{"formula": "gas-phase reaction Zr(CH2tBu)Cl3 → ZrCl3 + CH2tBu", "xc": "r²SCAN-D4//PBE0-D3(BJ)", "remark": "not checked against measurements", "bond dissociation enthalpy, ΔH_298 [kJ/mol]": 264.8}
{"formula": "gas-phase reaction SiCl2(NMe2)2 → SiCl(NMe2)2 + Cl", "xc": "PBE0-D3(BJ)", "bond dissociation enthalpy, ΔH_298 [kJ/mol]": 468.1, "reaction entropy at a temperature of 298 K and a pressure of 1 bar [J/(mol K)]": 149}
{"formula": "gas-phase reaction WCl5(NHMe) → WCl5 + NHMe", "xc": "PBE0-D3(BJ)", "remark": "not checked against measurements; spin-orbit coupling is treated only roughly", "bond dissociation enthalpy, ΔH_298 [kJ/mol]": 209.5, "reaction entropy at a temperature of 298 K and a pressure of 1 bar [J/(mol K)]": 165}
{"formula": "gas-phase reaction Ni(CO)3(OH2) → Ni(CO)3 + H2O", "xc": "ωB97M(2)//PBE0-D3(BJ)", "remark": "this method missed its lab check", "bond dissociation enthalpy, ΔH_298 [kJ/mol]": 47.9}
{"formula": "gas-phase reaction TaBr5 → TaBr4 + Br", "xc": "CCSD(T)//PBE0-D3(BJ)", "bond dissociation enthalpy, ΔH_298 [kJ/mol]": 271.6}
{"formula": "the gas-phase reaction Hf(OtBu)4 → Hf(OtBu)3 + OtBu", "xc": "r²SCAN-D4//PBE0-D3(BJ)", "remark": "not checked against measurements", "bond dissociation enthalpy, ΔH_298 [kJ/mol]": 475.2}
{"formula": "the gas-phase reaction TiMe(OMe)3 → TiMe(OMe)2 + OMe", "xc": "PBE0-D3(BJ)", "remark": "not checked against measurements", "bond dissociation enthalpy, ΔH_298 [kJ/mol]": 402.6, "reaction entropy at a temperature of 298 K and a pressure of 1 bar [J/(mol K)]": 192}
{"formula": "gas-phase reaction CH2 → CH + H", "xc": "ωB97M-V//PBE0-D3(BJ) in PySCF", "bond dissociation enthalpy, ΔH_298 [kJ/mol]": 421.7}
{"formula": "gas-phase reaction GaCl2(hfac) → GaCl2 + hfac", "case": "hfac: hexafluoroacetylacetonato", "xc": "ωB97M(2)//PBE0-D3(BJ)", "remark": "not checked against measurements", "bond dissociation enthalpy, ΔH_298 [kJ/mol]": 436.2}
{"formula": "gas-phase reaction WPhCl5 → WCl5 + Ph", "xc": "CCSD(T)//PBE0-D3(BJ)", "remark": "not checked against measurements; spin-orbit coupling is treated only roughly", "bond dissociation enthalpy, ΔH_298 [kJ/mol]": 139.5}
{"formula": "gas-phase reaction Pt(thd)2 → Pt(thd) + thd", "case": "thd: 2,2,6,6-tetramethyl-3,5-heptanedionato", "xc": "ωB97M(2)//PBE0-D3(BJ)", "remark": "not checked against measurements", "bond dissociation enthalpy, ΔH_298 [kJ/mol]": 500.3}
{"formula": "gas-phase reaction Rh(allyl)3 → Rh(allyl)2 + allyl", "xc": "PBE0-D3(BJ)", "remark": "not checked against measurements", "bond dissociation enthalpy, ΔH_298 [kJ/mol]": 195.9, "reaction entropy at a temperature of 298 K and a pressure of 1 bar [J/(mol K)]": 192}
{"formula": "gas-phase reaction In(OMe)3 → In(OMe)2 + OMe", "xc": "r²SCAN-D4//PBE0-D3(BJ)", "remark": "not checked against measurements", "bond dissociation enthalpy, ΔH_298 [kJ/mol]": 242.5}
{"formula": "gas-phase reaction GeH3(OH) → GeH2(OH) + H", "xc": "CCSD(T)//PBE0-D3(BJ)", "bond dissociation enthalpy, ΔH_298 [kJ/mol]": 352.2}
{"formula": "the gas-phase reaction Cu(MeCp)2 → Cu(MeCp) + MeCp", "xc": "PBE0-D3(BJ)", "remark": "not checked against measurements", "bond dissociation enthalpy, ΔH_298 [kJ/mol]": 211.9, "reaction entropy at a temperature of 298 K and a pressure of 1 bar [J/(mol K)]": 174}
{"formula": "the gas-phase reaction BMeF2 → BF2 + Me", "xc": "CCSD(T)//PBE0-D3(BJ)", "remark": "not checked against measurements", "bond dissociation enthalpy, ΔH_298 [kJ/mol]": 455.7}